{"formula": "Sn₃Se₄Te₂", "sg": "P3m1", "case": "at 3 GPa", "xc": "rev-vdW-DF2", "volume [Å³/atom]": 26.5}
{"formula": "ScZnAlSn", "sg": "Pmmm", "xc": "OFR2", "volume [Å³/atom]": 18.3}